## Rb₃CaH₅ [P4/mmm], element: H, temperature: 600, vacancies: 2
PET-MAD, by classical dynamics results
activation energy of H's diffusion with 2% of its sites empty, in dynamics under a universal potential: 0.49 eV